Computed values

Calculations on WMoIrAg(010) surface (Pmm2) (t_film = 11.2 Å) with r²SCAN yield an electron work function of 5.0 eV.
Calculations on ordered Ba0.75Sr0.25 (C2/m) with PET-MAD-S 1.6 (machine-learned potential) yield a heat of formation of 0.0 eV per atom.
With r²SCAN, we obtain for the (11-20) surface of NaLi4NBr2 (R-3m) (5.7 Å film) a calculated E_g^dir of 1.933 eV.
Calculations on LiSbS (P21/m) with PBEsol (remark: without LO-TO splitting) yield a top zone-centre optical mode of 398 1/cm.
With BEEF-vdW, we obtain for Ti2GaN(11-20) surface (R3m) (t_film = 4.4 Å) an electronic density of states near the Fermi level (within about 0.2 eV) of 0.584 states/eV per atom.
With SevenNet-0 (machine-learned potential), we obtain for a Cl_O center (1-fold site) in BaYP2O8 (P-3m1) (substitution level 1/24) a substitution energy of -0.6 eV.
With HISS, we obtain for an atomically thin sheet of Ge2ZrF8 (C2/m) (2 monolayers) a calculated band-gap energy of 6.5 eV.
With r²SCAN, we obtain for Ti5RhCo4 (P4/mmm) (remark: doubtful: it includes the strain energy of another functional's geometry) a heat of formation of -0.5 eV per atom.
With r2SCAN+rVV10, we obtain for MnFeAs(10-10) surface (P-62m) (t_film = 5.4 Å) (remark: doubtful: it includes the strain energy of another functional's geometry) a surface energy of 1.6 J m-2.
With r²SCAN, we obtain for Pb3GeTe12 (I4/mmm) an electronic density of states near the Fermi level (within about 0.4 eV) of 0.407 states/eV per atom.
With HSE12, we obtain for Sc5RhGa4(110) surface (P4/mmm) (t_film = 9.3 Å) a calculated band-gap energy of 0.0 eV.
Calculations on BaZnTiSe4(100) surface (P4/nbm) (t_film = 12.2 Å) with HSE06 yield an average nearest-neighbor distance of 2.542 Å, a separation of the film's two opposite outermost atomic planes of 10.96 Å and a shortest nearest-neighbor distance of 2.380 Å.
Calculations on ordered AlP0.2As0.2Sb0.6(11-20) surface (R3m) (t_film = 8.4 Å) with PBEsol yield an E_vac − E_CBM of 4.3 eV.
With LDA, we obtain for ordered MgS0.6Te0.4 (Immm) a calculated band-gap energy of 0.2 eV.
Calculations on MgWRh2(110) surface (P4/mmm) (t_film = 8.1 Å) with HSE06 yield an electronic density of states near the Fermi level (within about 0.2 eV) of 0.508 states/eV per atom.
Calculations on a neutral V_Sb center in Ni2SnSb (P-6m2) (simulation box of 32 atoms) with PBEsol yield an electronic density of states near the Fermi level (within about 0.4 eV) of 0.525 states/eV per atom.
With rSCAN, we obtain for Pb2Si (Fm-3m) a calculated band-gap energy of 0.0 eV.
Calculations on a neutral V_Pd center (next to 2 Si) in Pd5Si (Cmcm) (simulation box of 36 atoms) with r²SCAN yield an electronic density of states near the Fermi level (within about 0.4 eV) of 0.661 states/eV per atom.
Calculations on CuCoS2(11-20) surface (R-3m) (t_film = 14.9 Å) with HSE06 yield an E_vac − E_CBM of 4.8 eV.
Calculations on ordered Rb0.5Na0.5PbAs(11-20) surface (P3m1) (t_film = 10.7 Å) with r²SCAN yield an E_vac − E_VBM of 3.5 eV.
With r²SCAN, we obtain for a Se_V center in calcium metavanadate (C2/m) (substitution level 1/6) a total spin magnetic moment of the cell of 1 Bohr magnetons and a largest local spin magnetic moment μ_spin of 0.185 Bohr magnetons.
With PBEsol, we obtain for MnAu2Ag6(001) surface (C2/m) (t_film = 6.0 Å) a calculated band-gap energy of 0.0 eV.
With HSE06, we obtain for Y6Pd3In22Sn2 (P2) (pair in the middle configuration) (remark: doubtful: it includes the strain energy of another functional's geometry) a binding energy E_b of the defect pair (negative for attraction) of 0.262 eV.
Calculations on ordered Mg0.5Cd1.5Ge (Pn-3m) with PET-OMat-S (machine-learned potential) yield a heat of formation of 0.0 eV per atom.
Calculations on the (001) surface of KBH4 (P42/nmc) (13.0 Å film) with LDA yield an E_vac − E_CBM of 1.3 eV.
Calculations on SrAuP(11-20) surface (P-6m2) (t_film = 6.4 Å) with vdW-DF2 (remark: doubtful: it includes the strain energy of another functional's geometry) yield a surface energy of 0.8 J m-2.
Calculations on a neutral Ca_Se center (next to 3 Ca and 3 La) in Ca3La5Se8 (R-3m) (simulation box of 32 atoms) with vdW-DF-cx yield an electronic density of states near the Fermi level (within about 0.4 eV) of 0.514 states/eV per atom.
With HSE06, we obtain for In substituting for Sn (next to 4 S and 2 Se) in ZrSnS3Se (C2/m) (1 in 4) a calculated largest gap near E_F of 0.876 eV and a calculated HOMO-LUMO energy gap ΔE_HL of 0.000 eV.
Calculations on a Ga_Mo center (site 1 of 2) in molybdenum mononitride (P63/mmc) (substitution level 1/16) with MACE-MPA-0 (machine-learned potential) yield a substitution energy of 1.8 eV.
With r2SCAN+SOC, we obtain for MoPd2(100) surface (Cmcm) (t_film = 4.1 Å) a calculated band-gap energy of 0.0 eV.
With r2SCAN+SOC, we obtain for ordered Hf0.25Zr0.75N (P-6m2) an electronic density of states near the Fermi level (within about 0.4 eV) of 0.254 states/eV per atom.
With r²SCAN, we obtain for a Hg_Zn center (site 2 of 3) in ordered Mg0.375Cd0.25Zn0.375Se (Pm) (substitution level 1/6) an a-axis length of 7.256 Å, a b lattice parameter of 4.179 Å, a c-axis lattice parameter of 13.88 Å, an average nearest-neighbor distance at the 4-coordinate dopant site of 2.674 Å and a relative change in volume per atom of 1.573 %.